DFT results

* triclinic Pt3Hf2Se5Te5 in P1, triclinic, V_Te[0] center (site 2 of 5), 30-atom simulation cell: rVV10 density of states within about 0.4 eV of the Fermi level 0.294 states/eV per atom
* cubic trivanadium silicide: MN12-SX density of states within about 0.4 eV of the Fermi level 0.863 states/eV per atom
* tetragonal Nb4TiC4 in I4/m, tetragonal, O_C center, substituted fraction x = 1/16: GGA-PBEsol density of states within about 0.4 eV of the Fermi level 0.443 states/eV per atom
* rhombohedral ordered LaTe0.75S0.25 in R-3m, rhombohedral, Y_La center (next to 6 Te), substituted fraction x = 1/16: r²SCAN density of states within about 0.4 eV of the Fermi level 0.609 states/eV per atom